Compound	Symmetry	Method	Shear modulus of elasticity [GPa]	Young's modulus E [GPa]
V5InC2	Immm	r2SCAN	104	267